DFT results

Y₂ZnIn [Fm3̄m, cubic], +1.5% biaxial strain in the (110) plane by HSE => electronic density of states near the Fermi level (within about 0.2 eV) 0.531 states/eV per atom, average vF 4.631 10⁵ m/s, E_strain 4.328 meV/atom, mean biaxial stress (tension positive) 1.869 GPa
SrPd2As2 [I4/mmm] by GGA-PBEsol => electronic density of states near the Fermi level (within about 0.2 eV) 0.380 states/eV per atom
Mg4Rh3Ir [R-3m] by r²SCAN => electronic density of states near the Fermi level (within about 0.2 eV) 0.592 states/eV per atom
Hf₆PtAl₂ [P6̄2m, hexagonal] by vdW-DF3-opt2 => electronic density of states near the Fermi level (within about 0.2 eV) 0.864 states/eV per atom
WIr [Cmmm, orthorhombic], on the lattice of VIr by MS0 => electronic density of states near the Fermi level (within about 0.2 eV) 0.755 states/eV per atom, average vF 3.947 10⁵ m/s
MgYScIn [F4̄3m, cubic] by HSE => electronic density of states near the Fermi level (within about 0.2 eV) 0.518 states/eV per atom, average vF 4.111 10⁵ m/s, Hill-averaged shear modulus GH 34.32 GPa, Young's modulus (Voigt–Reuss–Hill average) 86.40 GPa, single-crystal elastic constant C11 76.48 GPa, single-crystal elastic constant C12 51.24 GPa
3R-niobium disulfide, +4.5% shear strain between [11-20] and [0001] by HSE12s => electronic density of states near the Fermi level (within about 0.2 eV) 0.792 states/eV per atom, average vF 2.565 10⁵ m/s
Au₃GaBi₂ [I4/mmm, tetragonal] by GGA-PBEsol => electronic density of states near the Fermi level (within about 0.2 eV) 0.423 states/eV per atom, single-crystal elastic constant C11 92.00 GPa, single-crystal elastic constant C12 87.02 GPa, single-crystal elastic constant C13 49.34 GPa, single-crystal elastic constant C33 178.3 GPa, single-crystal elastic constant C44 -9.23 GPa
ReIr₃ [P6₃/mmc, hexagonal] by r²SCAN (remark: doubtful) => electronic density of states near the Fermi level (within about 0.2 eV) 0.755 states/eV per atom
NbAgCo₃Ni [R3m, rhombohedral], +0.75% biaxial strain in the (0001) plane by GGA-PBEsol => electronic density of states near the Fermi level (within about 0.2 eV) 1.092 states/eV per atom, spin polarisation of the electronic states near the Fermi level -44.74 %, highest spin moment of any atom 0.870 Bohr magnetons, E_strain 1.955 meV/atom, mean biaxial stress (tension positive) 3.176 GPa
Ge₃Se [Cmcm, orthorhombic] by GGA-PBEsol => electronic density of states near the Fermi level (within about 0.2 eV) 0.428 states/eV per atom
IrIn₂ [C2/m, monoclinic] by r2SCAN+SOC => electronic density of states near the Fermi level (within about 0.2 eV) 0.443 states/eV per atom